DFT results

Calculations on a neutral V$_{\mathrm{S}}$ center (next to 1 Sn and 2 Zr) in Sn$_3$Zr$_2$S$_3$Se$_7$ [No. 8] (30-atom cell, chemical potentials of the pure elements) with PET-MAD-S 1.6+D3(BJ) (machine-learned potential) yield a formation energy of 2.74 eV.